At the SCAN+rVV10 level, intermetallic PdCuIn4 in #97 shows a formation enthalpy of -0.24 eV/atom.